compound & space group & case & method & remark & result & experiment \\
\hline
hexagonal N1 Re2 & P6$_3$/mmc & - & DFT (PBEsol) & - & density of states within about 0.2 eV of the Fermi energy 0.372 states/eV per atom & - \\
Ge1 Se1 & - & neutral selenium monovacancy (VSe) in a sheet, 36-atom cell, Se-rich & revPBE & doubtful: it includes the strain energy of another functional's geometry & ΔE$_f$ 1.54 eV & - \\
monoclinic Al2 Ga1 N4 Y1 & C2/m & (010) surface, 7.7 Å film & r2SCAN meta-GGA & doubtful: the cells may differ in a second way, such as a distortion that only some of them made, so their differences needn't come from the stated change & ionization energy 4.22 eV & - \\
monoclinic ordered BiSbS$_{1.5}$Te$_{1.5}$ & Cm & - & PET-OMat-S+D3(BJ) (machine-learned potential) & - & min. optical phonon freq. at Γ (imag. as negative) 37.30 1/cm & - \\
1T-PtSe2 & P-3m1 & sheet, 3 layers & DFT (PBE) & - & work function 4.71 eV & - \\
Y2Lu2O3S3 & Pm & - & MACE-MPA-0 (machine-learned potential) & - & largest normal-mode wavenumber at the simulation cell's Brillouin-zone center 498.9 1/cm; formation energy referenced to the Pm phases of Y$_4$O$_3$S$_3$ and Lu$_4$O$_3$S$_3$ 15.91 meV atom⁻¹ & - \\
AgAl6 & R-3 & - & EAM (force field) & - & second-order elastic constant C$_{44}$ 24.45 GPa & - \\
rhombohedral Al1 Mg4 Sb1 & R$\bar{3}$m & neutral antimony monovacancy (VSb), 24-atom cell, from the pure elements & SCAN & doubtful: it includes the strain energy of another functional's geometry & ΔE$_f$ 2.58 eV & - \\
monoclinic Pt1 S2 Se2 Sn1 & C2/m & 2D sheet, 2 layers & PET-MAD-S 1.6+D3(BJ) (machine-learned potential) & - & cleavage energy 0.34 J/m² & - \\
Pt4Te7S & P3m1 & - & r2SCAN+D3(BJ) & - & volumetric mass density 9.796 g/cm^3; average nearest-neighbor distance ⟨d$_{NN}$⟩ 2.617 Å; a 7.957 Å; cell parameter along the c axis 5.273 Å; mean S–neighbor distance (3 nearest neighbors) 2.488 Å; mean Te–neighbor distance (3 nearest neighbors) 2.689 Å & - \\
C14 Mg$_2$Y & P6$_3$/mmc & neutral magnesium monovacancy (VMg) (site 1 of 2), 36-atom cell & r2SCAN meta-GGA & - & density of states within about 0.4 eV of the Fermi energy 0.973 states/eV per atom & - \\
monoclinic Be1 Cd4 Se2 Te3 & Cm & (010) surface, 6.5 Å film & r2SCAN meta-GGA & - & average nearest-neighbor distance ⟨d$_{NN}$⟩ 2.534 Å; film thickness t from the outermost nuclear positions 5.052 Å; shortest nearest-neighbor distance 2.136 Å & - \\
rhombohedral Ge1 N2 Zn1 & R3m & (11$\bar{2}$0) surface, 4.8 Å film & DFT-LDA & - & electron affinity 5.34 eV & - \\
alpha-Li$_3$N & - & (11$\bar{2}$0) surface, 12.6 Å film & DFT (PBEsol) & - & electron affinity 2.93 eV & - \\
CuPt-ordered Ga$_{0.5}$Al$_{0.5}$As & - & (11$\bar{2}$0) surface, 12.1 Å film & MS2 & - & calculated minimum direct band gap 1.623 eV & - \\
β-GaAlO$_3$ & - & - & DFT-LDA & - & volume 9.6 Å^3/atom & - \\
Cd4HgTe5 & Imm2 & (100) surface, 6.9 Å film & r2SCAN meta-GGA & - & ionization energy 5.38 eV & - \\
orthorhombic ordered CdS$_{0.5}$Se$_{0.5}$ & Pmn2$_1$ & neutral antisite sulfur on the selenium sublattice (SSe), 32-atom cell, from the pure elements & DFT-LDA & - & ΔE$_f$ -0.29 eV & - \\
TiNiSi-type MnCoSi & - & (010) surface, 3.6 Å film & PET-OMat-S (machine-learned potential) & - & surface formation energy 2.23 J/m² & - \\
monoclinic ordered Mg$_{0.25}$Zn$_{0.75}$O & Cm & (010) surface, 8.1 Å film & DFT (PBEsol) & - & surface formation energy 1.15 J/m² & - \\
tetragonal As2 Li5 N1 Ti1 & P4/mmm & zirconium on the titanium site (ZrTi), 1 in 4 & DFT (PBEsol) & - & density of states within about 0.4 eV of the Fermi energy 0.168 states/eV per atom & - \\
cubic Ni1 S1 & Fm$\bar{3}$m & - & PET-OMat-S (machine-learned potential) & - & ΔH$_f$ -0.20 eV atom⁻¹ & Ni1 S1 (millerite, R3m): formation enthalpy -82 kJ/mol, or -0.425 eV/atom (298.15 K) \\
rhombohedral ordered HgS$_{0.5}$Te$_{0.5}$ & R3m & (11$\bar{2}$0) surface, 8.8 Å film & DFT (PBE) & doubtful: it includes the strain energy of another functional's geometry & surface formation energy 0.03 J/m² & - \\
Ni & - & (0001) thin film, about 10 Å thick, with Cu for the outermost Ni & r2SCAN meta-GGA & - & density of states within about 0.2 eV of the Fermi energy 0.926 states/eV per atom; spin polarization ratio near the Fermi energy -65.55 %; maximum spin magnetic moment on a single atom 0.721 μB & - \\